First-principles data

DFT (PBE) gives orthorhombic MoNbS8TaV (space group #47) (remark: doubtful: the cell and its end members may not have kept one structure) an energy of mixing from NbMoV2S8 and NbMoTa2S8 in the Pmmm structure of -6.588 meV/atom.